First-principles data

| compound | system | theory | remark | mean reaction energy per molecule [eV] | reaction energy of putting back the most weakly held molecule [eV] |
|---|---|---|---|---|---|
| clean (111) surface of copper | full inhibitor layer of trichloro(propyl)silane (bound by Si(nPr)Cl3 → SiC3H7Cl2* + Cl*), 1.48 nm² supercell, coverage of 2.0 molecules/nm² | r2SCAN+rVV10 | this method missed its lab check on layers' densities and losses | -1.61 | -1.65 |
| a-Si3N4 with an areal density of 4.3 per nm² for NH2 and 4.3 per nm² for NH | full inhibitor layer of acetylacetone (enol) (bound by Hacac + NH2* → C5H7O2* + NH3), 1.16 nm² supercell, coverage of 3.4 molecules/nm² | optB88-vdW//r2SCAN+rVV10 | r2SCAN+rVV10 missed its lab check on layers' densities and losses; one patch of a glass that a learned potential made; the slab has a lower form; this layer may not form | -0.44 | -0.27 |